Calculated properties

Ir3 Mn1 Ru1 (C2/m, #12) was studied in r2SCAN meta-GGA, where its density of states at the Fermi energy equals 0.84 per eV per atom.